Simulation summary

compound  space group  method  remark  result
Zr2Ti5NbCo2  P4/mbm  r²SCAN  -  Zr-4d N(E_F) per eV per Zr atom 0.98; Ti-3d N(E_F) per eV per Ti atom 1.05; Nb-4d N(E_F) per eV per Nb atom 1.11; Co-3d N(E_F) per eV per Co atom 0.53
NdPtGa  Pnma  r²SCAN  -  5d orbital population per Nd atom (occupied states) 2.2; centre of gravity of the occupied Nd 5d states with respect to the Fermi energy -2.70 eV; 5d orbital population per Pt atom (occupied states) 8.9; centre of gravity of the occupied Pt 5d states with respect to the Fermi energy -3.55 eV; 4s orbital population per Ga atom (occupied states) 1.2; centre of gravity of the occupied Ga 4s states with respect to the Fermi energy -6.62 eV
Ca2InSbO6  P2_1/c  r²SCAN  -  5s orbital population per In atom (occupied states) 0.6; band center ε_5s − E_VBM of occupied In states -5.17 eV; 5p orbital population per In atom (occupied states) 0.7; band center ε_5p − E_VBM of occupied In states -2.97 eV; 5s orbital population per Sb atom (occupied states) 0.7; band center ε_5s − E_VBM of occupied Sb states -7.28 eV
CaCu3Se3  R-3  r²SCAN  -  ε_2 at 3 eV excluding the intraband (Drude) term 1.0; ε_2 at 5 eV excluding the intraband (Drude) term 5.8
double perovskite Sr2CaUO6  -  r2SCAN shifted to the HSE06 gap  -  589 nm refractive index for polarization 17° off the c-axis 1.94; refractive index for 589 nm light polarised parallel to the b-axis 1.95; real part of the refractive index at 589 nm with the electric field 18° off the a axis 1.96
TiAl2  Cmmm  r²SCAN  -  second-order elastic constant C44 110 GPa; second-order elastic constant C55 106 GPa; second-order elastic constant C66 89.4 GPa
WIr3Ga2  P4/mmm  r²SCAN  -  average net Bader charge per W atom 1.04 e; average net Bader charge per Ir atom -0.89 e; average net Bader charge per Ga atom 0.82 e
CoSb2F12  P-1  r2SCAN+U+rVV10  -  K_0 29 GPa
BaSr2Fe2O6  I4/mmm  r2SCAN+U shifted to the HSE06 gap  -  E_onset (direct absorption, α = 1/μm) 3.72 eV; calculated offset of the absorption onset above the band gap 0.84 eV; E_onset (direct absorption, α = 10/μm) 4.00 eV; coefficient of direct absorption for 589 nm light 0.00 per μm; ideal solar cell efficiency η (thickness L = 0.5 μm, direct absorption) 0.7 %
Sr2GeSbAs  P21/m  r2SCAN+rVV10  -  ε_2 at 0.5 eV excluding the intraband (Drude) term 6.9; ε_2 at 0.75 eV excluding the intraband (Drude) term 4.8; ε_2 at 1 eV excluding the intraband (Drude) term 11; ε_2 at 1.25 eV excluding the intraband (Drude) term 4.9; ε_2 at 1.5 eV excluding the intraband (Drude) term 5.9; ε_2 at 2 eV excluding the intraband (Drude) term 7.5
BaZn2Ga2  P4/nmm  r²SCAN  metallic, and in good metals electrons carry most of the heat  bulk modulus divided by modulus of rigidity 1.54; longitudinal wave speed c_L 3.99 km s⁻¹; transverse sound velocity 2.35 km s⁻¹; mean acoustic wave velocity 2.61 km s⁻¹; Debye temp. 277 K; minimum lattice thermal conductivity 0.62 W/(m K)
P4S10  P-1  r2SCAN+rVV10  -  shortest P–S bond length 1.91 Å
GeCl2  C2/c  r2SCAN+rVV10  -  atomic volume 26.3 Å3/atom
Ti2NiIrCu2Ga2  P-4m2  r²SCAN  -  product of resistivity and electron mean free path along the least favourable axis 15.1 ×10⁻¹⁶ Ω m²
C8H13I2NO  P21  r2SCAN+rVV10  -  electric field gradient (EFG) V_zz at oxygen nuclei -18.0 ×10²¹ V/m²; O quadrupolar asymmetry parameter η_Q 0.26; magnitude of the O quadrupole coupling constant 11.1 MHz; position of the highest-frequency peak in the oxygen NQR spectrum 3.30 MHz; electric field gradient (EFG) V_zz at nitrogen nuclei 2.22 ×10²¹ V/m²; N quadrupolar asymmetry parameter η_Q 0.93
Ca5MgZn2  I4/mcm  r²SCAN  -  atomic volume 31.5 Å3/atom
Rb2NaVI6  C2/m  r2SCAN+U+rVV10  -  density of states effective mass for electrons 4.1 m_0; conduction-band effective DOS at 300 K 2.1e+20 cm⁻³; ΔE to next CB (same spin) 0.81 eV; opposite-spin CB edge relative to the overall CB minimum 1.27 eV; hole effective mass 1.4 m_0; DOS effective mass m*_DOS (holes) 1.8 m_0
Tl2NiRh3F12  R-3m  r2SCAN+U  -  electric field gradient (EFG) V_zz at thallium nuclei 0.10 ×10²¹ V/m²; Tl quadrupolar asymmetry parameter η_Q 0.00; electric field gradient (EFG) V_zz at nickel nuclei 0.66 ×10²¹ V/m²; Ni quadrupolar asymmetry parameter η_Q 0.00; magnitude of the Ni quadrupole coupling constant 2.58 MHz; position of the highest-frequency peak in the nickel NQR spectrum 1.29 MHz
K3Sc3HfS8  R-3m  r²SCAN  -  3p orbital population per K atom (occupied states) 6.0; band center ε_3p − E_VBM of occupied K states -13.27 eV; 3d orbital population per Sc atom (occupied states) 1.6; 5d orbital population per Hf atom (occupied states) 2.5; 3p orbital population per S atom (occupied states) 4.9; band center ε_3p − E_VBM of occupied S states -1.97 eV
Hf2Ni2Pd2InAl  P-4m2  r²SCAN  -  Hf-5d N(E_F) per eV per Hf atom 0.80; Ni-3d N(E_F) per eV per Ni atom 0.69; Pd-4d N(E_F) per eV per Pd atom 0.29; In-5s N(E_F) per eV per In atom 0.021; In-5p N(E_F) per eV per In atom 0.36; Al-3p N(E_F) per eV per Al atom 0.39
YNiCu4  P-6m2  r²SCAN  -  K_0 133 GPa
CaY2Ir9  R-3m  r²SCAN  -  density of states at the Fermi level 0.87 per eV per atom
MgFeAl4  Pmma  r²SCAN  -  density of states at the Fermi level 0.25 per eV per atom
Sc6SeS3  P21/m  r²SCAN  -  second-order elastic constant C11 161 GPa; second-order elastic constant C12 52.1 GPa; second-order elastic constant C13 56.5 GPa; second-order elastic constant C22 167 GPa; second-order elastic constant C23 55.5 GPa; second-order elastic constant C33 137 GPa